First-principles data

Task: estimate the transition-state theory on rev-vdW-DF2//r2SCAN+rVV10 (no better than guessing on published processes) result for the initial uptake of (cyclopentadienyl)trimethoxohafnium with no inhibitor on amorphous MoO3 with 4.1 OH per nm² (a model of molybdenum's native oxide) versus amorphous SiO2 with 4.1 OH per nm² (precursor at 10 Pa) (remark: this method missed its lab check on sticking probabilities; first steps on ideal surfaces, not a film's selectivity; one patch of a glass that a learned potential made; the slab has a lower form; this approach missed its lab check on selectivity; uptake on oxidised Mo is rough).
Answer: log10 of the uptake rate on oxidised Mo over that on SiO2 (150 °C) 0.0, log10 of the uptake rate on oxidised Mo over that on SiO2 (250 °C) -0.5 and log10 of the uptake rate on oxidised Mo over that on SiO2 (350 °C) -0.5

Task: estimate the PBEsol result for the band of the Si-O stretch of OH bonded to Ru and Si (mixed with the motion of the slab's own bonds; bend of CH bonded to two C and Ru; one mode per cell) at the reacting site after the step O-H* + Ru(EtCp)(dmpd) → O-Ru(EtCp)* + Hdmpd (dmpd = 2,4-dimethylpentadienyl) on hydroxylated (101) face of α-cristobalite SiO2 with 4.9 OH nm⁻² present as single silanols (1.6 nm² cell) (remark: not checked against measurements; the product may have lower forms).
Answer: infrared intensity (per cell, field normal to the surface) 23 km/mol

Task: estimate the transition-state theory on HSE06-D3(BJ)//r2SCAN+rVV10 (no better than guessing on published processes) result for the initial uptake of B2H6 with no inhibitor on unpassivated Ge(100) with a p(2×2) asymmetric-dimer structure compared to a-SiO2 with 4.1 OH sites per square nanometer (precursor at 10 Pa) (remark: r2SCAN+rVV10 missed its lab check on sticking probabilities; first steps on ideal surfaces, not a film's selectivity; one patch of a glass that a learned potential made; the limits are for a further step that takes 1 s or no time; the slab has a lower form; this approach missed its lab check on selectivity).
Answer: lower limit of log10 of the uptake rate on bare Ge over that on SiO2 (400 °C) 1.7, lower limit of log10 of the uptake rate on bare Ge over that on SiO2 (500 °C) -0.1, lower limit of log10 of the uptake rate on bare Ge over that on SiO2 (600 °C) -1.5, upper limit of log10 of the uptake rate on bare Ge over that on SiO2 (400 °C) 3.9, upper limit of log10 of the uptake rate on bare Ge over that on SiO2 (500 °C) 3.5 and upper limit of log10 of the uptake rate on bare Ge over that on SiO2 (600 °C) 3.2

Task: estimate the r2SCAN ΔSCF result for the Pt_Al defect in α-Al2O3 (R-3c) (charge -3, atom: Al with 6 O at 1.77 to 2.24 Å, 3.0 Å from the defect) (remark: such values missed their lab check, which had only other elements).
Answer: core-level Al 2p binding-energy shift (relative to the perfect crystal) -1.43 eV, initial-state part of the Al 2p shift (relative to the perfect crystal) -1.42 eV and final-state (screening) part of the Al 2p shift (relative to the perfect crystal) -0.01 eV

Task: estimate the HISS result for the Br_O defect in monoclinic HfO2 (P21/c) (on the O site with 3 Hf neighbours at a mean 2.08 Å, net spin 1 μB at charge +2 and 0 μB at charge +1) (remark: it has rearranged away from the named sites; one charge is never the lowest (negative U); the host also self-traps holes; such values missed their lab check).
Answer: vertical photoionization energy (hole release from charge +2) 2.63 eV

Task: estimate the ωB97M-V//ωB97X-D3(BJ) result for the reactant complex of the gas-phase oxidative addition Rh(EtCp) + NH3 → RhH(EtCp)(NH2) (triplet) (remark: not checked against measurements).
Answer: enthalpy at 298 K relative to the separated reactants -100.2 kJ/mol

Task: estimate the r²SCAN result for an O atom (bonded to 3 In and 1 Ga; 2.68 Å from the defect) at an O vacancy holding one H (charge -1; as H on metal; the missing O was bonded to 2 In, 1 Ga and 1 Zn; nearest metals In at 1.9 Å, Ga at 1.9 Å, Zn at 2.0 Å, In at 2.7 Å and Ga at 3.6 Å) in amorphous InGaZnO4 (cooled at 270 K/ps) (remark: not checked against measurements; a learned potential made the glass; it may ionize in a larger cell; metals trap two of the electrons, and in HSE06 such forms are almost never as stable as charge +1; without the cell's charged background, about 0.2 eV higher per unit of positive charge; with the core hole its sign may differ).
Answer: initial-state O 1s binding-energy shift (relative to its element's mean in the defect-free film) -0.07 eV and initial-state O 1s binding-energy shift (relative to the same atom without the defect) -0.14 eV

Task: estimate the PBEsol result for O-deficient, Co-doped monoclinic Hf0.5Zr0.5O2 (P21/c), 9.38% of cation sites holding Co and 4.69% of O sites empty for charge neutrality (stress-free, one quasi-random Zr15Hf14Co3O61 cell) (remark: not checked against measurements).
Answer: energy relative to the polar Pca21 phase -51.1 meV per formula unit

Q: What does r2SCAN+rVV10 give for the band of the Si-H stretch of SiH bonded to three C (one mode per cell) at the reacting site before the step SiH3(g) + H* → SiH4(g) (at a surface Si atom) on H-covered 4H-SiC(0001) (1.0 nm² cell)?
A: The mean length of the stretching bonds is 1.491 Å and the Cartesian force constant between the bond's two atoms (along the bond) is 15.7 eV/Å².

Task: estimate the r2SCAN-D4/SMD//B3LYP-D4 result for the aqueous cleavage of the As-O bond of As(OH)2-OAs(OH)2 (a cluster model of the native oxide of a III-V compound of As) by OH⁻ (3 further explicit waters, etchant at 1 mol/L, associative path) (remark: this method missed its lab check; the change with temperature is unreliable).
Answer: log10 of the Eyring rate per bond in s⁻¹ (80 °C, 1 mol/L of etchant) 4.4

Q: What does r2SCAN+rVV10//rev-vdW-DF2 give for the TiSi2(100) surface (Fddd) (axes: 4.8 × 8.3 × 8.5 Å) (remark: not checked against measurements)?
A: The surface energy is 2.4 J/m2.

Q: What does rev-vdW-DF2 give for Co(PF3) adsorbed on the Co(0001) surface (remark: a bond is so stretched that an adsorbate may be little more than its pieces; a ligand is bound by another atom than usual; some starts fell apart, so it may be short-lived)?
A: The shortest bond from adsorbate Co to surface Co is 2.22 Å, the shortest bond from adsorbate P to surface Co is 2.05 Å and the longest F-P bond length within the adsorbate is 1.66 Å.

Q: What does LDA give for iron-doped HfO2, antipolar orthorhombic phase (Pbca), 6.25% of cation sites doped, 1.56% of oxygen sites vacant as compensation (stress-free, one quasi-random Hf30Fe2O63 cell) (remark: not checked against measurements)?
A: The energy relative to the polar Pca21 phase is -12.8 meV per formula unit.

Q: What does r2SCAN+rVV10 give for P42/nmc tetragonal Hf0.5Zr0.5O2, Ba on 3.12% of cation sites, compensating O vacancies on 1.56% of O sites (clamped to the polar phase's (111) plane at +1% biaxial strain, in its own lowest orientation, one quasi-random Zr16Hf15BaO63 cell) (remark: not checked against measurements; the tetragonal cell is distorted, and is tetragonal only on average)?
A: The shortest edge of the pseudocubic cell is 5.130 Å, the middle edge of the pseudocubic cell is 5.144 Å and the longest edge of the pseudocubic cell is 5.164 Å.

Task: estimate the r2SCAN+rVV10 result for an O atom (bonded to 3 Ru of the surface) of adsorbed atomic O on (2×2)-O/Ru(0001) (0.25 ML, hcp hollow) (coverage 0.99 per nm²) (remark: a bond of the surface opens).
Answer: shortest bond length O-Ru (to the surface) 1.97 Å, longest bond length O-Ru (to the surface) 2.03 Å and height above the adsorbate-free surface's top heavy atom 0.0 Å

Task: estimate the r²SCAN result for an In atom (bonded to 4 O at 2.03 to 2.10 Å) in amorphous 5:1:6 indium-gallium-zinc oxide (defect-free, quenched sample 4) (remark: such values missed their lab check, which had only other elements; a learned potential made the glass).
Answer: quadrupole coupling C_Q of ¹¹⁵In 195 MHz and field-gradient asymmetry η 0.83